Calculated properties

Within B3LYP-D4/C-PCM with no outer waters, the aqueous species Sn(C2H4NO2)(OH)4⁻ (octahedral, singlet, ligand bound by 1 amine N and 1 carboxyl O; ligand, in any protonation state: glycinate) is found to have a r(Sn–O_carboxyl) of 2.191 Å, a length of the bond between Sn and the amine N of the ligand of 2.274 Å, a shortest Sn–O(hydroxide) distance of 2.045 Å and a longest Sn–OH bond of 2.058 Å.